We ran r²SCAN on hexagonal RePt2 (space group P6_3/mmc, #194) and found that its density is 21.19 g/cm³, its cohesive energy is 6.36 eV/atom and its states at Fermi level is 1.03 per eV per atom.
We ran r²SCAN+rVV10 on tetragonal Li3BiS3 (space group P4/nmm, #129) and found that its density is 3.96 g/cm³ and its cohesive energy is 3.48 eV/atom.
When ThGaH (space group Cmcm) is calculated with r²SCAN+rVV10, the density is 9.70 g/cm³, the cohesive energy is 4.63 eV/atom and the states at Fermi level is 0.202 per eV per atom.
When tetragonal La3Lu4Pd2Ag3 (space group P4/mmm, #123) is calculated with r²SCAN, the density is 9.37 g/cm³, the energy above competing phases is 20 meV/atom, the cohesive energy is 4.27 eV/atom and the states at Fermi level is 0.76 per eV per atom.
We ran r²SCAN+rVV10 on rhombohedral Ba3Pb5S8 (space group R3m, #160) and found that its density is 6.13 g/cm³ and its cohesive energy is 4.25 eV/atom.
When trigonal LiSrAlP2 (space group P3m1, #156) is calculated with r²SCAN+rVV10, the density is 2.94 g/cm³ and the cohesive energy is 3.90 eV/atom.
We ran r²SCAN on cubic UO2(SO4) (space group I-43d, #220) and found that its density is 4.95 g/cm³, its energy above competing phases is 63 meV/atom and its cohesive energy is 5.49 eV/atom. As measured, UO2(SO4) (phase not stated) has a density of 5.24 g/cm³.
We ran r²SCAN on monoclinic CuPt2S4 (space group P2/m, #10) and found that its density is 7.71 g/cm³, its energy above competing phases is -10 meV/atom and its cohesive energy is 4.31 eV/atom.
When monoclinic KSr3Mg4Rh2 (space group Pm, #6) is calculated with r²SCAN, the density is 3.04 g/cm³, the cohesive energy is 2.61 eV/atom and the states at Fermi level is 0.501 per eV per atom.
When rhombohedral Bi2SeCl (space group R-3m, #166) is calculated with r²SCAN+rVV10, the density is 6.97 g/cm³, the energy above competing phases is 40 meV/atom, the cohesive energy is 2.85 eV/atom and the states at Fermi level is 0.11 per eV per atom.
When monoclinic BiSbI4Cl2 (space group C2/m, #12) is calculated with r²SCAN+D4, the density is 4.78 g/cm³ and the energy above competing phases is 47 meV/atom.
We ran r²SCAN on Cs2Na3(CN2)2(N3) (space group Cm) and found that its density is 3.09 g/cm³, its energy above competing phases is 43 meV/atom and its cohesive energy is 4.23 eV/atom.